When HfWO5 in I4mm is calculated with r²SCAN, the volume is 19.2 Å³/atom. We ran r²SCAN on CSiW₂ in #123 (fixed Ta₂SiC cell) and found that its bulk modulus is 189 GPa.